Simulation summary

DFT-PBEsol predicts that MnCoPtNi in Pmmm has a near-Fermi-level density of states (DOS, window half-width ≈ 0.2 eV) of 1.129 states/eV per atom, a spin polarization ratio near the Fermi energy of 32.68 % and a largest single-site spin moment (m_max) of 2.865 Bohr magnetons.